First-principles data

β-Ga$_2$O$_3$ (space group C2/m) doped with 3.2×10²¹ cm⁻³ V (8.33% substitution on the Ga sublattice), periodic neutral impurity centers, 6 O in the first coordination shell, pristine r2SCAN lattice vectors, non-SOC calculation by TASK on r2SCAN geometries (remark: not checked against measurements) -> calculated ⟨E$_{IB}$⟩ − E$_V$ of the lowest majority-spin gap impurity band 2.37 eV, calculated onset of the lowest majority-spin impurity band in the gap relative to E$_{VBM}$ 2.29 eV, calculated upper edge of the lowest majority-spin in-gap impurity band above the VBM 2.43 eV, lowest in-gap impurity-band filling (majority spin) 100 %, PDOS weight on V of the lowest majority-spin in-gap impurity state 88 %, V neighbor projection of the lowest majority-spin in-gap impurity band 7 %
Mo_Ge-doped rutile-type GeO$_2$ (P42/mnm) at 4.17% Ge-site occupancy (1.5×10^21 cm^-3), neutral dopants in a periodic supercell, undoped r2SCAN lattice parameters, without SOC by TASK on r2SCAN geometries (remark: not checked against measurements) -> calculated ⟨E$_{IB}$⟩ − E$_V$ of the lowest majority-spin gap impurity band 1.23 eV, calculated onset of the lowest majority-spin impurity band in the gap relative to E$_{VBM}$ 1.22 eV, calculated upper edge of the lowest majority-spin in-gap impurity band above the VBM 1.23 eV, lowest in-gap impurity-band filling (majority spin) 100 %, PDOS weight on Mo of the lowest majority-spin in-gap impurity state 80 %, Mo neighbor projection of the lowest majority-spin in-gap impurity band 7 %